DFT results

When ordered FeHg₀.₅Cd₀.₅ (space group Fm3̄m, #225) is calculated with MACE-MPA-0 (machine-learned potential) (remark: not the ground state; without LO-TO splitting), the highest phonon wavenumber at q = 0 (without LO–TO splitting) is 172 1/cm.
When Fe₅Co₃Pt₂ (space group P4/mmm, #123) is calculated with GGA-PBE, the lattice parameter a is 2.786 angstrom, the c lattice constant is 16.23 angstrom, the crystallographic density Dx is 11.15 g/cc and the avg. NN distance rNN is 2.527 angstrom.